compound & space group & system & functional & remark & result \\
\hline
Rb6ZnTe4 & P63mc & - & r2SCAN+rVV10 & - & volume 42.5 Å³/atom \\
K$_{3}$NaVBr$_{6}$ & R$\bar{3}$m, No. 166 & - & HSE06 & - & sizes of the largest moments within atomic spheres (V) 2.60 μB \\
In$_{2}$NpI$_{4}$Br$_{2}$ & C2/m, No. 12 & - & HSE06 & - & calculated least direct gap 1.82 eV \\
Ba$_{2}$PrPaS$_{6}$ & P2$_{1}$/c, No. 14 & - & r2SCAN+rVV10 shifted to the HSE06 gap & - & refractive index at 589 nm (nearly perpendicular to the bc plane) 2.51; refractive index at 589 nm (at 3° from c) 2.52; refractive index at 589 nm (along b) 2.53 \\
orthorhombic tantalum nickel selenide & - & - & r2SCAN+rVV10 & - & quadrupole coupling size (Ta) 627 MHz; highest NQR line (Ta) 131 MHz \\
Ca$_{2}$Ni$_{4}$AlGe$_{3}$ & P$\bar{4}$m2, No. 115 & - & r2SCAN & metallic, and in good metals electrons carry most of the heat & bulk over shear modulus 2.60; longitudinal sound speed 5.27 km/s; transverse sound speed 2.66 km/s; mean sound speed 2.98 km/s; Debye temperature 352 K; minimum lattice thermal conductivity 0.92 W/(m K) \\
Pb2HIO6 & P1 & - & r2SCAN & - & r2SCAN gap without the coupling 3.17 eV \\
Cs$_{4}$GeO$_{4}$ & P$\bar{1}$, No. 2 & - & r2SCAN shifted to the HSE06 gap & - & refractive index at long wavelengths 1.74; electronic permittivity 3.02; refractive index at 589 nm 1.77; birefringence at long wavelengths 0.016; birefringence at 589 nm 0.019; Abbe number 35 \\
NiPt2Te6 & C2/m & - & r2SCAN+rVV10 & - & mean interband ε2 from 800 to 2500 nm 21 \\
C20H20MnN6O10 & P-1 & - & HSE06 & - & calculated least direct gap 1.78 eV \\
TaCo$_{2}$Ir & I$\bar{4}$m2, No. 119 & - & r2SCAN & - & calculated band gap with spin-orbit coupling 0.00 eV \\
Na$_{2}$YRhO$_{4}$ & P2/m, No. 10 & - & HSE06 & - & calculated least direct gap 2.90 eV; calculated band gap with spin-orbit coupling 2.90 eV \\
Li$_{3}$RuH$_{7}$ & P4$_{2}$/mnm, No. 136 & - & r2SCAN & - & field gradient Vzz (Ru) -8.87 ×10²¹ V/m²; field gradient's asymmetry (Ru) 0.12; quadrupole coupling size (Ru) 98.7 MHz; highest NQR line (Ru) 29.5 MHz \\
Ba$_{2}$NiIr & R3m, No. 160 & - & r2SCAN+rVV10 & elastically unstable & elastic constant (C11) 83.5 GPa; elastic constant (C12) 37.9 GPa; elastic constant (C13) 3.3 GPa; elastic constant (C33) 23.8 GPa; elastic constant (C44) -0.9 GPa; elastic constant (C14) -0.1 GPa \\
Sr$_{6}$PdPt & R$\bar{3}$, No. 148 & - & r2SCAN & metallic, and in good metals electrons carry most of the heat & bulk over shear modulus 1.78; longitudinal sound speed 2.92 km/s; transverse sound speed 1.65 km/s; mean sound speed 1.84 km/s; Debye temperature 156 K; minimum lattice thermal conductivity 0.28 W/(m K) \\
NbFeRuSn & F$\bar{4}$3m, No. 216 & 119Sn Mössbauer spectrum & r2SCAN & - & isomer shift against CaSnO3 or SnO2 (Sn) 1.18 mm/s; quadrupole splitting (Sn) -0.11 mm/s; field gradient Vzz (Sn) 1.32 ×10²¹ V/m²; field gradient's asymmetry (Sn) 0.00 \\
CsAgBrCl & P4/nmm & - & r2SCAN+rVV10 shifted to the HSE06 gap & - & refractive index at long wavelengths 1.80; electronic permittivity 3.24; refractive index at 589 nm 1.84; birefringence at long wavelengths 0.022; birefringence at 589 nm 0.029; Abbe number 28 \\
Ti$_{2}$Ir$_{6}$B & P4/mmm, No. 123 & - & r2SCAN & - & reflectance (450 nm) 65 %; reflectance (550 nm) 62 %; reflectance (633 nm) 58 %; reflectance (650 nm) 57 % \\
K$_{2}$Ce$_{2}$PuSe$_{6}$ & C2/m, No. 12 & - & HSE06 & - & calculated least direct gap 1.26 eV \\
AgZnAl2 & R-3m & - & r2SCAN & - & reflectance (450 nm) 77 %; reflectance (550 nm) 74 %; reflectance (633 nm) 77 %; reflectance (650 nm) 78 % \\
Ti2Ni2Sn & Cmmm & - & r2SCAN & - & states at the Fermi level per eV per atom of its element (Ti 3d) 0.80; states at the Fermi level per eV per atom of its element (Ni 3d) 0.31; states at the Fermi level per eV per atom of its element (Sn 5s) 0.029; states at the Fermi level per eV per atom of its element (Sn 5p) 0.21 \\
Li$_{3}$Mn$_{2}$TiS$_{6}$ & C2/m, No. 12 & - & HSE06 & - & calculated band gap 0.00 eV \\
Nb2V4C3P3 & C2/c & - & r2SCAN & - & states at the Fermi level 0.43 per eV per atom \\
ZnRuCl6 & C2/m & - & r2SCAN+rVV10 & - & mean electron mass 5.20 m_e \\